DFT results

With DFT (PBEsol), we obtain for an isolated Ru adatom on Cu(100) whose top layer contains Au at a fraction of 1/4 (remark: not checked against measurements; the adatom is metastable, as it's lower once it enters or rearranges the surface; the added element's arrangement is assumed) a hopping diffusion barrier in the easiest direction of 0.775 eV and a barrier for exchange with a surface atom of 0.378 eV.

Calculations on a single B atom adsorbed on Ru(0001) with r²SCAN+rVV10 (remark: this method missed its lab check on barriers) yield a hopping diffusion barrier in the easiest direction of 0.526 eV.